gas-phase ligand exchange CoCl2 + Al(N(CH3)2)3 → Co(N(CH3)2)Cl + Al(N(CH3)2)2Cl by ωB97X-D3(BJ) => length of the new cobalt–nitrogen bond in the first reaction product 1.80 Å, Mayer bond order of the new Co-N bond in the first product 1.05, charge on Co in the first product from Hirshfeld population analysis 0.43 e, Al-Cl bond length in the second product (bond formed by the reaction) 2.10 Å, BO_Mayer(Al–Cl) of the new bond in product 2 1.13, Hirshfeld charge on Al in the second product 0.57 e
β-gallium sesquioxide (space group C2/m), nearest-neighbor Li$_\text{Ga}$–V$_\text{O}$ pair, Ga site with 4 O neighbours at a mean 1.84 Å and O site with 3 Ga neighbours at a mean 1.91 Å, magnetic moment 2 μ_B at q = +2 and 1 μ_B at q = +1 by DD-r2SCAN (remark: from an extrapolated curve; such barriers missed their lab check, and real ones can be far lower) => classical barrier for electron capture at charge state +2 (configuration-coordinate diagram) 1.14 eV
hydroxylated wurtzite ZnO(0001) (5.6 bridging OH/nm²), surface O atom (bonded to H and Zn, and to Si of the adsorbate; donating an H bond to O; 0.5 Å above the adsorbate-free surface's top heavy atom) beside intact adsorbed SiMe2(NMe2)2, adsorbate coverage of 0.92 per nm² by r2SCAN ΔSCF on r2SCAN+rVV10 geometries (remark: its lab check passed, but had no case like this; the slab has an unscreened polarization field; a bond of the surface opens) => O 1s final-state shift vs. the substrate line 1.16 eV
zircon (ZrSiO$_4$), nearest-neighbor Y$_\text{Zr}$–H$_\text{i}$ pair, charge -1, spin 1/2, about C1 symmetry, nucleus: O with 1 Si at 1.61 Å and 2 Zr at 2.18 to 2.20 Å, 2.2 Å from the atom with the most spin by r2SCAN on HSE06 geometries (remark: this charge is never the stable one; the sign means little, as η is near 1) => ¹⁷O NQCC -2.51 MHz
shorted capacitor with a tetragonal BaTiO$_3$ (001) ferroelectric layer (P4mm) on SrRuO$_3$(001) with SrO termination and under Pd(001), 17 cation planes with TiO$_2$ terminal layers, cubic perovskite SrRuO$_3$ plus fcc Pd taking the film's in-plane lattice constant, abrupt single-domain, P down, numbering from the interface with negative polarization bound charge by r2SCAN+rVV10 (remark: not checked against measurements) => Fermi-level density of states of cation layer 13 0.00036 per eV per cation, Fermi-level density of states of cation layer 14 2.9e-05 per eV per cation, Fermi-level density of states of cation layer 15 0.0046 per eV per cation, Fermi-level density of states of cation layer 16 0.0012 per eV per cation, Fermi-level density of states of cation layer 17 0.069 per eV per cation
GaAl$_3$P$_4$ (space group P$\bar{4}$3m), point defect Pt$_\text{Al}$, alloy with ordered site occupancies by DD-RSH-CAM (remark: spin-orbit coupling matters here, and is left out; less sure for a partly filled d or f shell) => (0/1+) defect level above the top of the valence band 0.72 eV, (0/1+) defect level below the bottom of the conduction band 1.74 eV, (1-/0) defect level above the top of the valence band 1.30 eV, (1-/0) defect level below the bottom of the conduction band 1.16 eV, (2-/1-) defect level above the top of the valence band 2.09 eV, (2-/1-) defect level below the bottom of the conduction band 0.37 eV
corundum (aluminum(III) oxide), point defect Au$_\text{Al}$, charge 0, spin 1, about C3 symmetry, nucleus: Au with 6 O at 2.06 to 2.16 Å, part of the defect and with the most spin by PBEsol on HSE06 geometries (remark: transition-metal guests' couplings missed their lab check; the orbital term is left out, and may be large) => ¹⁹⁷Au isotropic hyperfine coupling constant -93.0 MHz, ¹⁹⁷Au hyperfine anisotropy parameter (A$_∥$ − a$_{iso}$)/2 -1.43 MHz
indium monophosphide (space group F$\bar{4}$3m), Cd substituting for In at the In core of a 90° Shockley partial, Burgers vector 1/6⟨112⟩, line along ⟨110⟩, glide plane (111), core structure: glide set, with the double-period reconstruction, one defect per 16.7 Å of line by r2SCAN meta-GGA (remark: not checked against measurements; includes the potential of a charged line, which depends on the cell) => +1/-1 charge-state transition energy at the dislocation core, referenced to the bulk valence band edge 0.92 eV
NiCl$_2$ (10$\bar{1}$4) surface, ligand transfer Cl* + SiI(CH3)3 → I* + SiCl(CH3)3, which hands I to a top Ni atom (originally bonded to 5 Cl), surface unit cell of 1.44 nm² by rev-vdW-DF2//r2SCAN+rVV10 (remark: not checked against measurements; includes a rearrangement after desorption) => energy change on desorption of the gaseous product -0.14 eV
scandium trialuminide (space group Pm$\bar{3}$m), Zr diffusion by exchange with a vacancy, initial configuration Zr on Al site plus V(Al), ground-state pair has Zr shifted to the Sc site by RPBE on r2SCAN geometries (remark: the same calculation in r2SCAN missed its lab check; an upper bound) => activation energy of diffusion at a fixed vacancy concentration 0.94 eV
elemental silicon, nearest-neighbor In$_\text{Si}$–Sn$_\text{Si}$ pair, total magnetic moment 1 μB for q = 0 and 0 μB for q = -1 by r2SCAN meta-GGA (remark: the pair isn't bound at some charges) => total mass-weighted distortion ΔQ (0/-1) 1.28 amu^½ Å, peak atomic displacement for the 0/-1 charge-state pair 0.06 Å
4H-SiC (space group P63mc), B on C's site next to P on Si's site, 4H polytype, charge +1, spin 1/2, on the quasi-cubic site of C and the quasi-cubic site of Si, about C1 symmetry, nucleus: Si with 4 C at 1.88 to 1.91 Å, 4.78 Å from the atom with the most spin, mean of 2 alike by r2SCAN on HSE06 geometries => Voronoi spin population of the atom 0.011 electrons
reaction Rh(acac)(cod)* → Rh(cod)* + acac* on Rh(111) precovered with 11.4 Al per nm², 1.57 nm² cell, acac: acetylacetonate, cod: 1,5-cyclooctadiene by RPBE//rev-vdW-DF2 (remark: the layer has a lower arrangement that the search missed; the search may have missed a lower arrangement of the layer; it binds differently on the clean surface; the clean surface's value is doubtful; the top lies below the separated reactants or products) => TS energy shift, covered minus clean surface, gas-referenced -2.42 eV
H interstitial near the Si(111) interface with SiO$_2$, 3.4 Å from interface 1 in a-SiO$_2$, bonded to 1 O for q = +1 and to 1 Si for q = -1 by r2SCAN meta-GGA (remark: one site in one model; a metastable level in HSE06; includes a wider rearrangement of the stack; its rebonding leaves an atom further out short of a bond; the H stays a proton, with its electrons on the stack's own atoms; the same calculation in HSE06 missed its lab check) => energy of the 0/-1 charge transition level above the valence-band maximum of silicon 0.21 eV
gaseous SnCl(NH2)2, name: diamidochlorotin by binary-encounter-Bethe (BEB) theory on G0W0 levels//ωB97X-D3(BJ) (remark: not checked against measurements) => 70 eV total electron ionisation (EI) cross-section 13.4 Å², 100 eV total electron ionisation (EI) cross-section 12.8 Å², 200 eV total electron ionisation (EI) cross-section 9.85 Å², 500 eV total electron ionisation (EI) cross-section 5.64 Å², 1000 eV total electron ionisation (EI) cross-section 3.38 Å²
clean RuAl(110), surface Al atom (bonded to 6 Ru and 3 Al, and to Ru of the adsorbate; 0.1 Å below the adsorbate-free surface's top heavy atom; one of 2 alike) beside intact adsorbed (2,4-dimethylpentadienyl)(ethylcyclopentadienyl)ruthenium, adsorbate coverage of 1.00 per nm² by r2SCAN ΔSCF on r2SCAN+rVV10 geometries (remark: its lab check passed, but had no case like this; partly dissociated, with a bond stretched by over 18%) => Al 2p3/2 binding energy shift relative to the substrate peak 0.09 eV, initial-state component of the Al 2p3/2 binding energy shift with respect to the substrate line 0.24 eV, Al 2p3/2 final-state shift vs. the substrate line -0.15 eV